{"compound": "In₃S₆Sb", "space_group": "P2₁/m", "method": "r2SCAN+rVV10", "electron effective mass m* [m₀]": 0.54}
{"compound": "F₈Ge₂Np", "space_group": "C2/m", "method": "r2SCAN+rVV10", "mean Bader charge on neptunium atoms [e]": 2.84, "mean Bader charge on germanium atoms [e]": 1.53, "mean Bader charge on fluorine atoms [e]": -0.74}